Computed values

HSE06 on r²SCAN geometries run on amorphous phase of In-Ga-Zn-O with 5:1:6 cation stoichiometry, O atom (neighbours Zn at 1.95 Å (which has 5 O), Zn at 2.04 Å (5 O), In at 2.15 Å (5 O), In at 2.27 Å (5 O); 2.74 Å from the defect) at interstitial H (charge -1; as H on metal; nearest metals In at 1.8 Å, Zn at 2.2 Å, Zn at 2.5 Å, Zn at 3.2 Å and In at 3.3 Å) (remark: such values missed their lab check; a learned potential made the glass; usually not the lowest form at this charge) finished: C_Q(¹⁷O) = -2.44 MHz, asymmetry η_Q of the quadrupole coupling tensor = 0.41
r2SCAN run on amorphous In-Ga-Zn oxide (In:Ga:Zn = 5:1:3), O atom (bonded to 1 Ga and 2 Zn; 2.90 Å from the defect) at an O vacancy (charge 0; the missing O was bonded to 2 In and 2 Zn; nearest metals In at 1.4 Å, Zn at 1.8 Å, Zn at 2.6 Å, In at 2.6 Å and Zn at 3.1 Å) (remark: such values missed their lab check; a learned potential made the glass) finished: C_Q(¹⁷O) = 4.82 MHz, asymmetry η_Q of the quadrupole coupling tensor = 0.64
r2SCAN run on amorphous phase of In-Ga-Zn-O with 1:3:6 cation stoichiometry, O atom (bonded to 1 Ga and 3 Zn; 3.84 Å from the defect) at an O vacancy holding one H (charge -1; as H on metal; the missing O was bonded to 1 Ga and 3 Zn; nearest metals Zn at 1.4 Å, Zn at 1.4 Å, Zn at 1.6 Å, Zn at 3.4 Å and Zn at 3.4 Å) (remark: such values missed their lab check; a learned potential made the glass; metals trap two of the electrons, and in HSE06 such forms are almost never as stable as charge +1) finished: C_Q(¹⁷O) = -2.95 MHz, asymmetry η_Q of the quadrupole coupling tensor = 0.66
HSE06 on r²SCAN geometries run on amorphous phase of In-Ga-Zn-O with 1:3:2 cation stoichiometry, O atom (bonded to 1 In, 1 Ga and 1 Zn; 3.29 Å from the defect) at interstitial H (charge +1; as a hydroxyl; nearest metals Zn at 2.4 Å, Ga at 2.4 Å, In at 2.7 Å, Zn at 3.1 Å and In at 3.1 Å) (remark: such values missed their lab check; a learned potential made the glass) finished: C_Q(¹⁷O) = 5.65 MHz
LAK on r²SCAN geometries run on a-Ga₂O₃, O atom (neighbours Ga at 1.77 Å (which has 4 O), Ga at 1.94 Å (3 O), Ga at 1.95 Å (6 O); 3.23 Å from the defect) at an O vacancy (charge 0; the missing O was bonded to 3 Ga; nearest metals Ga at 1.7 Å, Ga at 1.9 Å, Ga at 3.1 Å, Ga at 3.2 Å and Ga at 3.7 Å) (remark: such values missed their lab check; a learned potential made the glass; includes a lasting rearrangement of the glass) finished: C_Q(¹⁷O) = 4.83 MHz, asymmetry η_Q of the quadrupole coupling tensor = 0.33
HSE06 on r²SCAN geometries run on amorphous phase of In-Ga-Zn-O with 3:1:2 cation stoichiometry, O atom (bonded to 2 In and 1 Zn; 1.67 Å from the defect) at interstitial H (charge +1; as a hydroxyl; nearest metals Zn at 2.3 Å, Zn at 2.3 Å, In at 2.6 Å, In at 2.9 Å and In at 3.0 Å) (remark: such values missed their lab check; a learned potential made the glass) finished: C_Q(¹⁷O) = 4.74 MHz
LAK on r²SCAN geometries run on a-InGaZnO₄, O atom (bonded to 3 In and 1 Zn; 2.49 Å from the defect) at an O vacancy (charge +2; the missing O was bonded to 3 In and 1 Zn; nearest metals In at 2.2 Å, Zn at 2.3 Å, In at 2.4 Å, In at 2.6 Å and Ga at 3.1 Å) (remark: such values missed their lab check; a learned potential made the glass) finished: C_Q(¹⁷O) = 2.76 MHz
HSE06 on r²SCAN geometries run on amorphous phase of In-Ga-Zn-O with 3:1:1 cation stoichiometry, O atom (neighbours Zn at 1.95 Å (which has 4 O), Zn at 1.96 Å (4 O), Zn at 2.05 Å (4 O), In at 2.23 Å (6 O); 2.9 Å from the defect) at an O vacancy (charge +2; the missing O was bonded to 2 In and 2 Zn; nearest metals In at 2.0 Å, Zn at 2.3 Å, Zn at 2.3 Å, In at 3.0 Å and Zn at 3.4 Å) (remark: such values missed their lab check; a learned potential made the glass; includes a lasting rearrangement of the glass) finished: C_Q(¹⁷O) = -2.91 MHz, asymmetry η_Q of the quadrupole coupling tensor = 0.14
r2SCAN run on amorphous phase of In-Ga-Zn-O with 4:2:3 cation stoichiometry, O atom (bonded to 1 In, 2 Ga and 1 Zn; 2.95 Å from the defect) at interstitial H (charge -1; as a hydroxyl; nearest metals Ga at 2.4 Å, Zn at 2.6 Å, Zn at 2.8 Å, In at 2.9 Å and Ga at 3.0 Å) (remark: such values missed their lab check; a learned potential made the glass; metals trap two of the electrons, and in HSE06 such forms are almost never as stable as charge +1; the sign means little, as η is near 1) finished: C_Q(¹⁷O) = 2.95 MHz, asymmetry η_Q of the quadrupole coupling tensor = 0.98
HSE06 on r²SCAN geometries run on amorphous In-Ga-Zn oxide (In:Ga:Zn = 2:2:1), O atom (bonded to 1 In and 2 Ga at 1.85 to 2.11 Å), defect-free, quenched sample 4 (remark: such values missed their lab check; a learned potential made the glass) finished: C_Q(¹⁷O) = 3.45 MHz
HSE06 on r²SCAN geometries run on amorphous phase of In-Ga-Zn-O with 2:1:2 cation stoichiometry, O atom (bonded to 2 In and 2 Zn; 3.01 Å from the defect) at an O vacancy holding one H (charge -1; as H on metal; the missing O was bonded to 1 In, 1 Ga and 1 Zn; nearest metals Ga at 1.8 Å, Zn at 2.0 Å, In at 2.5 Å, Zn at 3.0 Å and Zn at 3.3 Å) (remark: such values missed their lab check; a learned potential made the glass; it may ionize in a larger cell; metals trap two of the electrons, and in HSE06 such forms are almost never as stable as charge +1; includes a lasting rearrangement of the glass; the sign means little, as η is near 1) finished: C_Q(¹⁷O) = 1.60 MHz
LAK on r²SCAN geometries run on amorphous In-Ga mixed oxide with a molar In-to-Ga ratio of 1:5, O atom (bonded to 3 Ga; 3.49 Å from the defect) at interstitial H (charge -1; as a hydroxyl; nearest metals Ga at 2.5 Å, In at 2.6 Å, Ga at 2.7 Å, Ga at 3.0 Å and Ga at 3.1 Å) (remark: such values missed their lab check; a learned potential made the glass; metals trap two of the electrons, and in HSE06 such forms are almost never as stable as charge +1) finished: C_Q(¹⁷O) = -4.81 MHz
HSE06 on r²SCAN geometries run on amorphous phase of In-Ga-Zn-O with 4:1:1 cation stoichiometry, O atom (bonded to 3 In and 1 Zn; 3.98 Å from the defect) at an O vacancy (charge +2; the missing O was bonded to 3 In and 1 Ga; nearest metals Ga at 1.6 Å, In at 2.1 Å, In at 2.5 Å, In at 2.8 Å and In at 3.3 Å) (remark: such values missed their lab check; a learned potential made the glass) finished: C_Q(¹⁷O) = 2.41 MHz
r2SCAN run on amorphous In-Ga-Zn oxide (In:Ga:Zn = 2:1:1), O atom (bonded to 3 In and 1 Zn; 3.35 Å from the defect) at an O vacancy (charge 0; the missing O was bonded to 2 In, 1 Ga and 1 Zn; nearest metals Zn at 1.4 Å, In at 2.3 Å, In at 2.4 Å, Ga at 2.4 Å and Zn at 3.5 Å) (remark: such values missed their lab check; a learned potential made the glass; it may ionize in a larger cell; the sign means little, as η is near 1) finished: C_Q(¹⁷O) = 2.54 MHz, asymmetry η_Q of the quadrupole coupling tensor = 0.92
HSE06 on r²SCAN geometries run on amorphous In-Zn mixed oxide with a molar In-to-Zn ratio of 1:3, O atom (bonded to 4 Zn; 3.18 Å from the defect) at an O vacancy holding one H (charge -1; as H on metal; the missing O was bonded to 1 In and 3 Zn; nearest metals Zn at 1.5 Å, Zn at 1.7 Å, Zn at 1.8 Å, Zn at 2.6 Å and Zn at 2.9 Å) (remark: such values missed their lab check; a learned potential made the glass; metals trap two of the electrons, and in HSE06 such forms are almost never as stable as charge +1) finished: C_Q(¹⁷O) = 2.07 MHz
LAK on r²SCAN geometries run on a-In₂O₃, O atom (bonded to 4 In; 3.19 Å from the defect) at interstitial H (charge -1; as H on metal; nearest metals In at 1.9 Å, In at 2.0 Å, In at 2.8 Å, In at 2.8 Å and In at 3.1 Å) (remark: such values missed their lab check; a learned potential made the glass; usually not the lowest form at this charge; includes a lasting rearrangement of the glass; the sign means little, as η is near 1) finished: C_Q(¹⁷O) = -2.38 MHz
HSE06 on r²SCAN geometries run on amorphous In-Zn mixed oxide with a molar In-to-Zn ratio of 1:1, O atom (bonded to 3 In and 1 Zn; 3.34 Å from the defect) at an O vacancy (charge 0; the missing O was bonded to 1 In and 3 Zn; nearest metals In at 1.5 Å, Zn at 1.7 Å, Zn at 2.4 Å, Zn at 2.4 Å and In at 3.4 Å) (remark: such values missed their lab check; a learned potential made the glass) finished: C_Q(¹⁷O) = 2.20 MHz
HSE06 on r²SCAN geometries run on amorphous In-Ga-Zn oxide (In:Ga:Zn = 1:2:1), O atom (neighbours Ga at 1.87 Å (which has 5 O), Zn at 1.92 Å (4 O), In at 2.04 Å (5 O); 2.71 Å from the defect) at an O vacancy (charge 0; the missing O was bonded to 1 In and 2 Ga; nearest metals In at 1.6 Å, Ga at 1.7 Å, Ga at 2.1 Å, Ga at 3.5 Å and Ga at 3.7 Å) (remark: such values missed their lab check; a learned potential made the glass) finished: C_Q(¹⁷O) = 5.46 MHz, asymmetry η_Q of the quadrupole coupling tensor = 0.61
r2SCAN run on amorphous In-Ga mixed oxide with a molar In-to-Ga ratio of 3:1, O atom (bonded to 3 In and 1 Ga at 1.92 to 2.42 Å) (the higher in coupling of 2 such), quenched sample no. 3, free of defects (remark: such values missed their lab check; a learned potential made the glass) finished: C_Q(¹⁷O) = 4.85 MHz, asymmetry η_Q of the quadrupole coupling tensor = 0.47
HSE06 on r²SCAN geometries run on amorphous In-Ga oxide (In:Ga = 1:2), O atom (bonded to 2 In and 2 Ga at 1.89 to 2.24 Å), defect-free, quenched sample 2 (remark: such values missed their lab check; a learned potential made the glass; the sign means little, as η is near 1) finished: C_Q(¹⁷O) = 2.41 MHz
HSE06 on r²SCAN geometries run on amorphous In-Ga-Zn oxide (In:Ga:Zn = 10:1:1), O atom (bonded to 3 In; to 4 In without the defect; 3.90 Å from the defect) at an O vacancy holding one H (charge -1; as H on metal; the missing O was bonded to 2 In and 1 Ga; nearest metals Ga at 2.0 Å, In at 2.7 Å, In at 3.0 Å, In at 3.1 Å and In at 3.4 Å) (remark: such values missed their lab check; a learned potential made the glass; it may ionize in a larger cell; metals trap two of the electrons, and in HSE06 such forms are almost never as stable as charge +1; includes a lasting rearrangement of the glass) finished: C_Q(¹⁷O) = 6.57 MHz